GGA-PBEsol gives CaCu5-type LaCu$_5$ (P6/mmm, hexagonal) a volume of 15 Å³/atom.

GGA-PBEsol gives Ag3Pb (Fm-3m) a volume of 19 Å³/atom.